First-principles data

HSE run on elemental silicon-I, Nb at an interstitial site (Nb_i), charge 0, spin 1/2, about C3v symmetry, nucleus: Si with 4 Si at 2.32 to 2.48 Å and 1 Nb at 2.46 Å, 2.46 Å from the atom with the most spin, mean of 3 alike (remark: sensitive to the k-mesh; rough, as it's sensitive to the k-mesh; the isotropic part lacks core polarization) finished: weakest principal silicon-29 hyperfine coupling = 10.7 MHz, intermediate-magnitude principal value of the ²⁹Si hyperfine tensor = 12.1 MHz, ²⁹Si HF tensor principal value A_ii (largest in magnitude) = 12.4 MHz